First-principles data

compound  symmetry  case  functional  remark  surface energy γ [J m⁻²]
PtRh2(1 0 0) slab  I4/mmm  5.4 Å thick film  mBEEF  doubtful: it includes the strain energy of another functional's geometry  2.35
CuGaZr(0 1 0) slab  Pnma  4.1 Å thick film  DFT-r2SCAN  -  1.78
NiRhY3(0 1 0) slab  P21/m  5.9 Å thick film  HISS  doubtful: it includes the strain energy of another functional's geometry  1.10
InGaS2  P21/m  (010) surface, 11.0 Å film  DFT-r2SCAN  -  0.28
Al2SSe2(1 0 0) slab  Imm2  11.4 Å thick film  DFT (LDA)  doubtful: it includes the strain energy of another functional's geometry  0.57
Mg2S2SeZn(1 1 0) slab  Cmc21  12.0 Å thick film  DFT-HSE06  -  0.44
Cr3Mo4(1 0 0) slab  I4/mmm  7.5 Å thick film  r2SCAN+rVV10  -  3.69
YHf5N6  C2/m  (010) surface, 4.8 Å film  PET-OMat-S (machine-learned potential)  -  2.87
GeSY(1 0 1) slab  P4/nmm  10.3 Å thick film  DFT-PBEsol  -  0.97
CaPd5Sc4(1 1 0) slab  P4/mmm  9.4 Å thick film  r2SCAN+D3(BJ)-ATM  -  1.36
PbSn2S3  P-3m1  (11-20) surface, 4.1 Å film  DFT (LDA)  doubtful: it includes the strain energy of another functional's geometry  0.31
Co2PdTi2(1 0 1) slab  P4/mbm  6.6 Å thick film  DFT-HSE06  doubtful: it includes the strain energy of another functional's geometry  2.34
CrIr3(3 1 1) slab  Pm-3m  4.6 Å thick film  DFT-r2SCAN  doubtful  3.08
CdHg2O6Se(1 0 0) slab  P-1  11.9 Å thick film  WC  doubtful: it includes the strain energy of another functional's geometry  0.72
W8Cr  I4/mmm  (100) surface, 9.4 Å film  r2SCAN+rVV10  -  4.53
Mn4AlSnC2  P-6m2  (11-20) surface, 7.3 Å film  DFT (LDA)  not the ground state; doubtful: it includes the strain energy of another functional's geometry  2.09
ordered PbS0.2Se0.4Te0.4(0 1 0) slab  C2/m  4.4 Å thick film  HSEsol  doubtful: it includes the strain energy of another functional's geometry  0.23
CdHg2S2Se  Cmc21  (010) surface, 7.3 Å film  DFT-r2SCAN  -  0.23
ordered InP0.6As0.4(1 0 0) slab  C2  9.4 Å thick film  DFT-HSE06  doubtful: it includes the strain energy of another functional's geometry  0.89
Pd4Cu3Sn2  C2/m  (001) surface, 15.9 Å film  DFT-HSE06  doubtful: it includes the strain energy of another functional's geometry  1.38
CoP2U(1 0 0) slab  P4/nmm  3.7 Å thick film  SevenNet-0 (machine-learned potential)  -  1.25
Ca4CuIr(0 0 1) slab  C2/c  10.6 Å thick film  DFT-HSE06  doubtful: it includes the strain energy of another functional's geometry  0.72
Eu2H3Br  P-3m1  (11-20) surface, 7.9 Å film  SevenNet-l3i5+D3(BJ) (machine-learned potential)  -  0.63
Cs2Se4TlV(1 0 0) slab  I-42m  4.2 Å thick film  MACE-MPA-0 (machine-learned potential)  -  0.21
MgO6Sc2Sn(10-10) slab  P-3m1  11.6 Å thick film  rigid-ion Morse (force field)  -  0.77
Ge2MgSrZn(1 0 0) slab  I-4m2  10.9 Å thick film  DFT-PBEsol  -  0.92
Co3Mn(0001) slab  R-3m  9.9 Å thick film  DFT-r2SCAN  doubtful: it includes the strain energy of another functional's geometry  2.10
Zr4NiBi2  I4/mcm  (101) surface, 11.5 Å film  DFT-r2SCAN  -  1.42
CuInMg2S4(1 0 0) slab  I-42m  5.6 Å thick film  r2SCAN+D4  doubtful: it includes the strain energy of another functional's geometry  1.22
CoH6LiNa2(11-20) slab  P-3m1  10.0 Å thick film  MACE-MPA-0 (machine-learned potential)  -  0.45
MoO6Ta2(0 0 1) slab  P42/mnm  12.8 Å thick film  vdW-DF-cx  doubtful: it includes the strain energy of another functional's geometry  2.54
CaGa4(1 0 0) slab  I4/mmm  8.6 Å thick film  PET-MAD-S 1.6 (machine-learned potential)  -  0.76